compound, symmetry, case, functional, remark, result
zinc-blende ZnSe, -, "indium-vacancy pair (In(Zn)–Va(Zn)), charge -1, atom: Se with 2 Zn at 2.42 Å and 1 In at 2.53 Å, 2.2 Å from the defect", r2SCAN ΔSCF, "such values missed their lab check, which had only other elements", Se 3d core-level shift relative to the perfect crystal -0.58 eV; initial-state Se 3d binding-energy shift with respect to the pristine crystal -0.52 eV; screening contribution to the Se 3d binding-energy shift with respect to the pristine crystal -0.06 eV
monoclinic zirconium oxide, "P2_1/c, no. 14", "oxygen-site selenium (Se(O)), charge +2, on the O site with 3 Zr at 2.05 to 2.16 Å, atom: Se with 2 O at 1.92 to 2.28 Å and 6 Zr at 2.52 to 3.52 Å, part of the defect", PBEsol ΔSCF on r2SCAN geometries, "such values missed their lab check, which had only other elements", Se 3d binding energy minus that of selenium substituting for oxygen in charge state 0 2.34 eV
a-HfO2/ML-WSe2, -, Se atom (bonded to 3 W at 2.49 to 2.50 Å; 3.5 Å from the defect's centre; 1.4 Å into the monolayer WSe2 from the other interface) at a Se vacancy (charge 0; 1.6 Å into the monolayer WSe2 from the interface) in a stack, r2SCAN ΔSCF on HSE06+D3(BJ) geometries, atoms' shifts narrowly missed their lab check; one small model of the interface, ΔBE Se 3d vs. the mean reference line in pristine monolayer WSe2 -0.14 eV
2H-molybdenum(IV) sulfide, "P6_3/mmc, no. 194", "selenium-hydrogen pair (Se(S)–H(i)), 2H polytype, at the measured lattice, charge -1, atom: Se with 3 Mo at 2.52 to 2.53 Å and 7 S at 3.18 to 3.24 Å, part of the defect", PBEsol ΔSCF on r2SCAN geometries, "such values missed their lab check, which had only other elements", Se 3d binding energy minus that of selenium substituting for sulfur in charge state 0 -0.18 eV